W$_{3}$Mn [Cmmm, orthorhombic] was studied in SevenNet-l3i5 (machine-learned potential) (remark: doubtful: it relaxed to a cell whose proportions differ from the given one's by over 8%; without LO-TO splitting), where its highest phonon wavenumber at q = 0 (without LO–TO splitting) equals 233 cm^-1. Au$_{2}$AgIn$_{2}$Sn [P$\bar{4}$m2, tetragonal] (-0.75% (001) biaxial strain) was studied in HSE (remark: without LO-TO splitting), where its highest phonon wavenumber at q = 0 (without LO–TO splitting) equals 148 cm^-1. Within rVV10, NbSn$_{3}$S$_{8}$ [P$\bar{3}$m1, trigonal] (remark: without LO-TO splitting) is found to have a highest phonon wavenumber at q = 0 (without LO–TO splitting) of 322 cm^-1. CaZr$_{2}$Co$_{2}$ [I4/mmm, tetragonal] was studied in GGA-PBEsol (remark: without LO-TO splitting), where its highest phonon wavenumber at q = 0 (without LO–TO splitting) equals 259 cm^-1. Zr$_{2}$RhHg [P4/mmm, tetragonal] was studied in HSE (remark: doubtful: it relaxed to a cell whose proportions differ from the given one's by over 8%; without LO-TO splitting), where its highest phonon wavenumber at q = 0 (without LO–TO splitting) equals 197 cm^-1. ZnSbInS$_{4}$ [Imma, orthorhombic] was studied in PET-MAD-S 1.6+D3(BJ) (machine-learned potential) (remark: without LO-TO splitting), where its highest phonon wavenumber at q = 0 (without LO–TO splitting) equals 345 cm^-1. ZrNbZn [I4mm, tetragonal] was studied in HSE (remark: without LO-TO splitting), where its highest phonon wavenumber at q = 0 (without LO–TO splitting) equals 206 cm^-1. Within optB88-vdW, HfSn$_{2}$S$_{6}$ [R$\bar{3}$, rhombohedral] (under 0.5 GPa) (remark: without LO-TO splitting) is found to have a highest phonon wavenumber at q = 0 (without LO–TO splitting) of 320 cm^-1. Within GGA-PBEsol, calcium fluorotitanate [Fm$\bar{3}$m, cubic] (-1% [110] uniaxial strain) (remark: without LO-TO splitting) is found to have a highest phonon wavenumber at q = 0 (without LO–TO splitting) of 643 cm^-1. La2PtNiN [P4/mmm] was studied in PET-OMat-S (machine-learned potential) (remark: without LO-TO splitting), where its highest phonon wavenumber at q = 0 (without LO–TO splitting) equals 674 cm^-1. LaPdAs [P63/mmc] was studied in r²SCAN (remark: without LO-TO splitting), where its highest phonon wavenumber at q = 0 (without LO–TO splitting) equals 200 cm^-1. Within GGA-PBEsol, CoNi$_{5}$ [P4/mmm, tetragonal] (+1.6% [110] uniaxial strain) (remark: without LO-TO splitting) is found to have a highest phonon wavenumber at q = 0 (without LO–TO splitting) of 298 cm^-1. Within PET-OMat-S (machine-learned potential), ZrTaRu [I4mm, tetragonal] (remark: without LO-TO splitting) is found to have a highest phonon wavenumber at q = 0 (without LO–TO splitting) of 216 cm^-1. Hf$_{2}$Ni [I4/mcm, tetragonal] was studied in HSE12s (remark: without LO-TO splitting), where its highest phonon wavenumber at q = 0 (without LO–TO splitting) equals 210 cm^-1. Within GGA-PBEsol, CaMo2O4 [I41/amd] (+3.6% uniaxial strain along [100]) (remark: without LO-TO splitting) is found to have a highest phonon wavenumber at q = 0 (without LO–TO splitting) of 588 cm^-1. CaAu2AgZn2 [P-3m1] (-2% biaxial strain in the (0001) plane) was studied in r²SCAN (remark: without LO-TO splitting), where its highest phonon wavenumber at q = 0 (without LO–TO splitting) equals 197 cm^-1.